The Si PKA in SiC [P6_3mc] (single 20.6 eV recoil event, 4H structure, one of the nonequivalent lattice sites, 4-fold coordinated by C, 192-atom simulation cell, T = 0 K, initial velocity along [1 -0.01 -0.99 -0.23] at 4° to a nearest-neighbor direction, aimed 0.1 Å wide of the C atom 1.9 Å ahead) was studied in HSE06 on r2SCAN geometries (remark: not checked against measurements), where its excess energy of the relaxed damaged cell over the undamaged cell equals 10.69 eV.

Within r2SCAN molecular dynamics, a recoiling Si atom in SiO2 (α-quartz structure, bonded to 4 O, 180-atom cell at 0 K, kicked along [-0.76 1 -0.24 0.7], 9° from pointing at a bonded neighbour, on a line that passes 0.2 Å from the O atom 1.6 Å ahead) (remark: not checked against measurements) is found to have a stored energy of the relaxed damage for a recoil energy of 29.7 eV of 8.96 eV.

A recoiling Al atom in Al2O3 (corundum structure, bonded to 6 O, 190-atom cell at 0 K, kicked about 3° off the line of one of its bonds, away from that neighbour, 14° from pointing at a bonded neighbour, 61° from the c axis, on a line that passes 0.5 Å from the O atom 1.9 Å ahead, one trajectory after a recoil of 29.7 eV) was studied in HSE06 on r2SCAN geometries (remark: not checked against measurements), where its excess energy of the relaxed damaged cell over the undamaged cell equals 11.23 eV.

The N PKA in AlN [P6_3mc] (one trajectory in a 192-atom wurtzite supercell at 0 K, primary knock-on atom bound to 4 Al and given 74 eV of kinetic energy, impulse approx. 3° from [0001] and 69° from aiming at a bonded neighbour, launch line offset 0.2 Å from the Al atom 3.1 Å ahead) was studied in r2SCAN (remark: not checked against measurements), where its excess energy of the relaxed damaged cell over the undamaged cell equals 9.61 eV.

A recoiling N atom in Si2N2O (sinoite structure, axes c < b < a, bonded to 3 Si, 200-atom cell at 0 K, kicked along [0.34 0.45 -1], 51° from pointing at a bonded neighbour, on a line that passes 1.3 Å from the Si atom 1.1 Å ahead, one trajectory after a recoil of 17.2 eV) was studied in r2SCAN (remark: not checked against measurements), where its excess energy of the relaxed damaged cell over the undamaged cell equals 9.88 eV.

The C PKA in C [Fd-3m] (struck atom bonded to 4 C, 39.1 eV transferred, single event, 184 atoms per cell, 0 K, initial momentum along [-1 -0.52 -0.09], 43° off the direction to a bonded atom, C lying 2.4 Å downrange at a lateral offset of 0.8 Å) was studied in r2SCAN (remark: not checked against measurements), where its excess energy of the relaxed damaged cell over the undamaged cell equals 11.84 eV.

Within r2SCAN, the N PKA in Si3N4 (β-phase Si3N4, 20.6 eV primary knock-on atom from a site off the C_3 axes, 3-fold coordinated by Si, 182-atom simulation cell at 0 K, launched roughly 3° off the direction that stretches one of its bonds, 54° from head-on with a bonded neighbour, 93° to the c-axis, aimed to miss the N atom 4.2 Å ahead by 0.2 Å, one run) (remark: not checked against measurements) is found to have an excess energy of the relaxed damaged cell over the undamaged cell of 10.34 eV.

The O PKA in HfO2 (192-atom monoclinic baddeleyite cell at 0 K, a < b < c setting, β = 99°, one event with 24.8 eV transferred to an atom bound to 4 Hf, knocked approximately 3° away from [010] and 48° away from a bonded neighbour, with the O atom 2.7 Å ahead lying 0.4 Å off the initial line of flight) was studied in PBEsol on r2SCAN geometries (remark: not checked against measurements), where its excess energy of the relaxed damaged cell over the undamaged cell equals 4.74 eV.

The Mg PKA in MgO [Fm-3m] (struck atom bonded to 6 O, 81 eV transferred, single event, 184 atoms per cell, 0 K, initial momentum along [-1 -0.15 0.14], 12° off the direction to a bonded atom, O lying 2.0 Å downrange at a lateral offset of 0.4 Å) was studied in HSE06 on r2SCAN geometries (remark: not checked against measurements), where its excess energy of the relaxed damaged cell over the undamaged cell equals 9.27 eV.

Within r2SCAN molecular dynamics, the As PKA in GaAs [F-43m] (144-atom simulation box at 0 K, 4 bonded Ga neighbours, impulse along [-0.08 -1 -0.75] at 33° to the direction towards one of them, As atom 4.0 Å forward along the recoil axis and 0.6 Å off it) (remark: not checked against measurements) is found to have a stored energy of the relaxed damage for a recoil energy of 24.8 eV of 8.22 eV.

Within PBEsol on r2SCAN geometries, the Ge PKA in Ge [Fd-3m] (struck atom bonded to 4 Ge, 14.3 eV transferred, single event, 144 atoms per cell, 0 K, initial momentum along [-1 -0.32 -0.49], 54° off the direction to a bonded atom, Ge lying 4.7 Å downrange at a lateral offset of 0.6 Å) (remark: not checked against measurements) is found to have an excess energy of the relaxed damaged cell over the undamaged cell of 4.45 eV.

Within HSE06 on r2SCAN geometries, the Si PKA in SiGe [F-43m] (struck atom bonded to 4 Ge, 20.6 eV transferred, single event, 144 atoms per cell, 0 K, initial momentum ~3° off [110] and 38° off the direction to a bonded atom, Si lying 3.9 Å downrange at a lateral offset of 0.2 Å) (remark: not checked against measurements) is found to have an excess energy of the relaxed damaged cell over the undamaged cell of 7.07 eV.